DFT results

Q: What does r2SCAN+rVV10 give for the reaction Si-OH + CH3OH → Si-OCH3 + H2O of one molecule with one Si-OH bond in a-SiO2 with OH:Si = 1:6 (Si36O75H6 cell) (at one 1.61 Å bond picked as typical, with the attacked Si bonded to 4 O, and the leaving O to 1 H and 1 Si at an angle of 123° to the bond, at the transition state) (remark: the glass is a bond-switching model)?
A: The net Bader charge of the silicon atom under attack is 3.27 e, the Bader charge of the leaving oxygen is -1.36 e, the Bader charge of the molecule-derived O is -1.34 e and the AIM charge on the hydrogen atom being transferred is 0.66 e.

Q: What does PBE0-D3(BJ)//ωB97X-D3(BJ) give for the gas-phase dissociative ionization e⁻ + P(NHMe)3 → P(NHMe)2 + NHMe⁺ (rearranged) + 2 e⁻ (remark: not checked against measurements)?
A: The thermochemical reaction threshold ΔE(0 K) is 9.22 eV.

Q: What does r2SCAN+rVV10 give for a wurtzite Al0.86Sc0.14N(0001) capacitor with Mo-terminated MoN(0001) electrodes under short-circuit boundary conditions (8 cation layers, ordered alloy with the minority cation in zigzag chains, NiAs-structure MoN electrodes strained to the film's in-plane lattice, abrupt interfaces, single domain, layer 1 at the interface the polarization points away from) (remark: not checked against measurements)?
A: The plane-resolved DOS at E = E_F in cation plane no. 1 is 0.019 per eV per cation, the plane-resolved DOS at E = E_F in cation plane no. 2 is 0.0015 per eV per cation, the plane-resolved DOS at E = E_F in cation plane no. 3 is 0.00018 per eV per cation, the plane-resolved DOS at E = E_F in cation plane no. 4 is 3.1e-05 per eV per cation, the plane-resolved DOS at E = E_F in cation plane no. 5 is 0.00015 per eV per cation and the plane-resolved DOS at E = E_F in cation plane no. 6 is 0.00088 per eV per cation.

Task: estimate the HSE result for a pair made of a substitutional Y impurity at the Al site and a substitutional Zr impurity at the Al site in w-AlN (most stable geometry for each charge state) (remark: not checked against measurements).
Answer: lowest eigenvalue of the elastic dipole tensor in charge state 0 (positive for lattice expansion) 17.7 eV, intermediate eigenvalue of the elastic dipole tensor in charge state 0 (positive for lattice expansion) 33.5 eV and largest principal value of the elastic dipole tensor in charge state 0 (positive for lattice expansion) 36.3 eV